Simulation summary

- AlAsS3 (C2/m): r2SCAN+rVV10 net magnetic moment 0.00 μB per atom
- orthorhombic Ba$_{2}$HoGaSe$_{5}$ (Pnma): HSE (remark: 4f moments left out) net magnetic moment 0.00 μB per atom
- cubic TiPtSi (F$\bar{4}$3m): r2SCAN+rVV10 net magnetic moment 0.00 μB per atom
- trigonal Hf$_{7}$Se$_{12}$S$_{2}$ (P$\bar{3}$): r2SCAN+rVV10 net magnetic moment 0.00 μB per atom